Simulation summary

[r2SCAN+rVV10] C4H4N4O2Zn in P21/c: electron mass (at 11° from [101]) = 3.5 m_e, electron mass (at 5° from [10−1]) = 10 m_e, electron mass (along b) = 18 m_e